{"compound": "adlayer of CN on the Si-terminated (10-12) surface of NbSi2", "system": "1.53 nm² of surface per periodic cell", "method": "r2SCAN+rVV10//rev-vdW-DF2", "remark": "not checked against measurements; the surface itself rearranges", "adlayer energy of formation normalized per adsorbate, 10.4 adsorbates per nm², reference gases CH4, NH3 and H2 [eV]": 2.71}
{"compound": "adlayer of EtCp on Al/Ir-terminated IrAl(110)", "system": "1.79 nm² of surface per periodic cell", "method": "optB88-vdW//rev-vdW-DF2", "remark": "not checked against measurements; a forced packing, past saturation", "integral formation energy per adsorbate at 4.5 nm⁻², CH4(g)/H2(g) references [eV]": 6.73}
{"compound": "layer of Me-amd* on Co(0001)", "system": "0.85 nm² cell, Me-amd: N,N'-dimethylacetamidinate", "method": "r2SCAN+rVV10//rev-vdW-DF2", "remark": "not checked against measurements", "adlayer energy of formation normalized per adsorbate, 1.2 adsorbates per nm², reference gases CH4, NH3 and H2 [eV]": 3.52, "adlayer energy of formation normalized per adsorbate, 2.4 adsorbates per nm², reference gases CH4, NH3 and H2 [eV]": 3.63, "adlayer energy of formation normalized per adsorbate, 3.5 adsorbates per nm², reference gases CH4, NH3 and H2 [eV]": 3.91}
{"compound": "atomic carbon overlayer on the ruthenium (10-15) surface", "system": "1.35 nm² of surface per periodic cell", "method": "r2SCAN+rVV10//rev-vdW-DF2", "remark": "the surface itself rearranges", "integral formation energy per adsorbate at 8.9 nm⁻², CH4(g)/H2(g) references [eV]": 1.44, "integral formation energy per adsorbate at 12.6 nm⁻², CH4(g)/H2(g) references [eV]": 1.62, "integral formation energy per adsorbate at 13.3 nm⁻², CH4(g)/H2(g) references [eV]": 1.72}
{"compound": "Cp-covered Si-terminated Mo3Si(110)", "system": "2.03 nm² of surface per periodic cell", "method": "optB88-vdW//rev-vdW-DF2", "remark": "not checked against measurements", "integral formation energy per adsorbate at 0.5 nm⁻², CH4(g)/H2(g) references [eV]": 5.22, "integral formation energy per adsorbate at 1.5 nm⁻², CH4(g)/H2(g) references [eV]": 5.17, "integral formation energy per adsorbate at 2.0 nm⁻², CH4(g)/H2(g) references [eV]": 5.16, "integral formation energy per adsorbate at 2.5 nm⁻², CH4(g)/H2(g) references [eV]": 5.18, "integral formation energy per adsorbate at 3.0 nm⁻², CH4(g)/H2(g) references [eV]": 5.25, "integral formation energy per adsorbate at 3.4 nm⁻², CH4(g)/H2(g) references [eV]": 5.33}
{"compound": "Ni adlayer on the Si-terminated NiSi2(111) surface", "system": "1.15 nm² of surface per periodic cell", "method": "optB88-vdW//rev-vdW-DF2", "remark": "not checked against measurements", "average formation energy per adsorbate at a coverage of 0.9 nm⁻², relative to bulk Ni [eV]": -0.23, "average formation energy per adsorbate at a coverage of 2.6 nm⁻², relative to bulk Ni [eV]": -0.24}
{"compound": "adlayer of IrCp on Ir(111)", "system": "1.61 nm² of surface per periodic cell", "method": "r2SCAN+rVV10//rev-vdW-DF2", "remark": "not checked against measurements; at best metastable in rev-vdW-DF2; a forced packing, past saturation; lies above a mixture of thinner and denser layers in rev-vdW-DF2", "average formation energy per adsorbate at a coverage of 5.0 nm⁻², relative to bulk Ir and gas-phase CH4 and H2 [eV]": 6.43}
{"compound": "atomic Br adlayer on the Sc/Si-terminated ScSi(010) surface (c < a < b)", "system": "1.16 nm² of surface per periodic cell", "method": "r2SCAN+rVV10//rev-vdW-DF2", "remark": "not checked against measurements; the program warned about an electronic state", "average formation energy per adsorbate at a coverage of 7.7 nm⁻², relative to gas-phase Br2 [eV]": -2.70, "average formation energy per adsorbate at a coverage of 8.6 nm⁻², relative to gas-phase Br2 [eV]": -2.50}
{"compound": "Ti-covered C54-TiSi2(111) surface with Si termination (atomic Ti adlayer)", "system": "1.36 nm² of surface per periodic cell", "method": "rev-vdW-DF2", "remark": "not checked against measurements; the surface itself rearranges; lies above a mixture of thinner and denser layers in rev-vdW-DF2; the program warned about an electronic state; may be far too high, as forms that rebuild the surface were set aside", "average formation energy per adsorbate at a coverage of 5.9 nm⁻², relative to bulk Ti [eV]": -0.13}
{"compound": "CN adsorbed on Rh(211)", "system": "1.07 nm² of surface per periodic cell", "method": "rev-vdW-DF2", "remark": "the surface itself rearranges; may be far too high, as forms that rebuild the surface were set aside", "adlayer energy of formation normalized per adsorbate, 12.2 adsorbates per nm², reference gases CH4, NH3 and H2 [eV]": 2.68}
{"compound": "adlayer of NH2 on the Si-terminated (10-12) surface of TaSi2", "system": "1.53 nm² of surface per periodic cell", "method": "rev-vdW-DF2", "remark": "not checked against measurements; the surface itself rearranges; lies above a mixture of thinner and denser layers in rev-vdW-DF2; may be far too high, as forms that rebuild the surface were set aside", "integral formation energy per adsorbate at 14.4 nm⁻², NH3(g)/H2(g) references [eV]": -0.34}
{"compound": "adlayer of MoCp on Mo(321)", "system": "1.11 nm² of surface per periodic cell", "method": "rev-vdW-DF2", "remark": "not checked against measurements; at best metastable in rev-vdW-DF2; lies above a mixture of thinner and denser layers in rev-vdW-DF2", "average formation energy per adsorbate at a coverage of 5.4 nm⁻², relative to bulk Mo and gas-phase CH4 and H2 [eV]": 5.82}